Task: estimate the PBEsol result for Hf2Pd2Ni2ZnGa [P-4m2] (2 + 2 superlattice).
Answer: formation energy -0.59 eV atom⁻¹

Task: estimate the PET-MAD-S 1.6 (machine-learned potential) result for KNaPo [P4/nmm].
Answer: formation energy -1.09 eV atom⁻¹